Simulation summary

At the PBE+D3(BJ) level, ZrReS3Te (P3m1, no. 156) shows an E_f of -0.67 eV per atom.

At the DFT-PBEsol level, CrPt2CoO4 (C2/m, no. 12) ((001) biaxial strain, ε = +0.75%) shows a cell parameter a of 12.22 angstrom, a b lattice parameter of 2.877 angstrom, a c lattice constant of 4.853 angstrom, a crystal density of 11.12 g/cm³, an average nearest-neighbor distance ⟨dNN⟩ of 1.940 angstrom and a shortest bond length from O to its first coordination sphere of 1.914 angstrom.

At the HSEsol level, a 2D sheet of MnFeSSe (ΔL/L0 = +2.4% along the in-plane direction orthogonal to a shortest lattice vector, other dimensions clamped) (remark: doubtful) shows a magnetic moment of 0.25 μB per atom.

At the DFT-PBEsol level, ordered Al0.75In0.25N (Pmmm, no. 47) (lattice fixed to that of Sc3InN4) shows an average nearest-neighbor distance ⟨dNN⟩ of 2.188 angstrom and an Al-site bond length averaged over the 6 nearest neighbours of 2.234 angstrom.